DFT results

| Compound | System | Theory | Remark | O 1s XPS binding energy shift (initial-state approximation) referenced to the mean of all O sites in the defect-free film [eV] | Defect-induced initial-state shift in the O 1s binding energy of the same atom [eV] |
|---|---|---|---|---|---|
| amorphous InGaZnO4 | O atom (neighbours Ga at 1.83 Å (which has 4 O), Ga at 1.90 Å (3 O), Zn at 1.93 Å (4 O); 3.5 Å from the defect) at an O vacancy holding one H (charge -1; as H on metal; the missing O was bonded to 2 Ga and 1 Zn; nearest metals Zn at 1.6 Å, Ga at 1.8 Å, Ga at 1.9 Å, Zn at 3.2 Å and In at 3.3 Å) | r2SCAN | not checked against measurements; a learned potential made the glass; it may ionize in a larger cell; metals trap two of the electrons, and in HSE06 such forms are almost never as stable as charge +1; without the cell's charged background, about 0.2 eV higher per unit of positive charge; with the core hole its sign may differ | -0.20 | -0.33 |